Formula	Symmetry	Method	Remark	Result
K$_2$PbTh$_2$Te$_6$	C2/m	r2SCAN+rVV10	-	electron density of states mass 1.5 m_e; effective density of conduction states at 300 K 4.5e+19 per cm³; distance to the next conduction band 0.11 eV; hole mass 1.3 m_e; hole density of states mass 2.2 m_e; effective density of valence states at 300 K 7.9e+19 per cm³
Hf2MnAl3	P63/mmc	DFT-r2SCAN	-	sizes of spin moments (with spin-orbit coupling, Hf) 0.15 μB; sizes of spin moments (with spin-orbit coupling, Mn) 3.32 μB
ThCr2Si2-type SmCo2P2	-	DFT-r2SCAN	4f levels left out	calculated band gap 0.00 eV
CsCl-type GdCd	Pm$\bar{3}$m	DFT-r2SCAN	-	interband ε2 (0.5 eV) 31; interband ε2 (0.75 eV) 37; interband ε2 (1 eV) 29; interband ε2 (1.25 eV) 23; interband ε2 (1.5 eV) 18; interband ε2 (2 eV) 17
La2RhZn16	R3m	DFT-r2SCAN	-	elastic constant (C11) 156 GPa; elastic constant (C12) 63.4 GPa; elastic constant (C13) 55.8 GPa; elastic constant (C33) 150 GPa; elastic constant (C44) 42.0 GPa; elastic constant (C14) -2.3 GPa
Ba$_3$HfF$_{10}$	Cmcm	r2SCAN shifted to the HSE06 gap	-	refractive index at long wavelengths 1.55; electronic permittivity 2.39; refractive index at 589 nm 1.56; birefringence at long wavelengths 0.018; birefringence at 589 nm 0.018; Abbe number 97
CaN2Cl2	C2/m	r2SCAN+rVV10	-	hole mass (at 3° from a) 4.5 m_e; hole mass (along b) 5.1 m_e; hole mass (at 3° from the normal to the ab plane) 31 m_e
Co2NbSn	Fm-3m	DFT-r2SCAN	-	mean Bader basin volume (Co) 13.4 Å³; mean Bader basin volume (Nb) 14.2 Å³; mean Bader basin volume (Sn) 17.5 Å³
Y2PdAu	Amm2	DFT-r2SCAN	-	colour CIELAB (L*) 76; colour CIELAB (a*) -1; colour CIELAB (b*) 5; colour CIELAB (C*) 5
Tl4Y3UTe8	R-3m, rhombohedral	r2SCAN+rVV10	-	field gradient Vzz (Y) -0.48 ×10²¹ V/m²; field gradient's asymmetry (Y) 0.13
Fr2LiYbBr6	Fm-3m	r2SCAN+rVV10	-	electrons per atom (filled shells, Yb 5d) 2.0; electrons per atom (filled shells, Yb 4f) 13.2; band centre from the valence band top (filled shells, Yb 4f) -1.67 eV; electrons per atom (filled shells, Br 4p) 5.5; band centre from the valence band top (filled shells, Br 4p) -1.20 eV
NaNdS$_2$	R$\bar{3}$m	DFT-r2SCAN	-	electrons per atom (filled shells, Nd 5d) 1.8; electrons per atom (filled shells, S 3p) 4.9; band centre from the valence band top (filled shells, S 3p) -1.31 eV
LaRhAg	Pmma	DFT-r2SCAN	-	plasma frequency 3.43 eV; rms Fermi velocity 4.36 ×10⁵ m/s; resistivity times mean free path 19.8 ×10⁻¹⁶ Ω m²; lowest plasma frequency 3.09 eV; highest plasma frequency 4.01 eV; resistivity times mean free path along best axis 14.6 ×10⁻¹⁶ Ω m²
LaScSe$_3$	Pnma	r2SCAN + SOC	-	r2SCAN gap with the coupling 0.21 eV
PaSe$_4$Br$_6$	P$\bar{1}$	DFT-HSE06	-	sizes of the largest moments within atomic spheres (Se) 0.14 μB
Ca$_2$Au$_3$Zn$_5$	P$\bar{4}$m2	DFT-r2SCAN	-	volume 19.4 Å³/atom
La$_2$Pd$_5$Pt	Pbam	DFT-r2SCAN	-	width of hyperbolic range 0.00 eV; mean interband ε2 from 800 to 2500 nm 0.99
Pd$_9$PtAu$_2$	P4/mmm	DFT-r2SCAN	-	mean Bader charge (Pd) 0.06 e; mean Bader charge (Pt) -0.20 e; mean Bader charge (Au) -0.16 e
Ga$_4$SnSb$_2$Se	I$\bar{4}$2m	r2SCAN+rVV10	-	bulk modulus 53 GPa
NaSi	C2/c	r2SCAN + SOC	-	valence spin splitting 0.00 meV; valence spin splitting coefficient α 0.00 eV Å; conduction spin splitting 0.00 meV; conduction spin splitting coefficient α 0.00 eV Å
PuH$_2$I$_3$	P$\bar{1}$	DFT-HSE06	-	calculated least direct gap 2.60 eV
Mn3InC	Pm-3m	DFT-r2SCAN	-	electrons per atom (filled shells, Mn 3d) 5.6; band centre from the Fermi level (filled shells, Mn 3d) -3.09 eV; electrons per atom (filled shells, In 5s) 1.3; band centre from the Fermi level (filled shells, In 5s) -6.87 eV; electrons per atom (filled shells, In 5p) 2.7; band centre from the Fermi level (filled shells, In 5p) -3.38 eV
KCuPuTe3	Cmcm	r2SCAN+rVV10	-	mean Bader basin volume (K) 21.9 Å³; mean Bader basin volume (Cu) 16.3 Å³; mean Bader basin volume (Pu) 21.5 Å³; mean Bader basin volume (Te) 42.9 Å³
ordered Ca$_2$Mg$_{0.5}$Zn$_{0.5}$In	R$\bar{3}$m	DFT-r2SCAN	-	mean interband ε2 from 800 to 2500 nm 30